Formula, Space group, Functional, Result
K2Ag2SiTe4, P2/c, r²SCAN+rVV10, crystallographic density D_x 4.92 g/cc; energy above the lowest-energy combination of other phases 1 meV per atom; E_coh 3.11 eV per atom
Mn2VWO6, P1, r²SCAN+U, crystallographic density D_x 6.46 g/cc; energy above the lowest-energy combination of other phases 55 meV per atom